Tl2GaF5 (space group Cmcm) / r²SCAN / main component Vzz of the EFG tensor at Tl 6.31 ×10²¹ V/m² / Tl-site field-gradient asymmetry parameter 0.32 / main component Vzz of the EFG tensor at Ga 7.71 ×10²¹ V/m² / Ga-site field-gradient asymmetry parameter 0.00 / unsigned quadrupole coupling constant (QCC) of Ga 31.9 MHz / position of the highest-frequency peak in the gallium NQR spectrum 15.9 MHz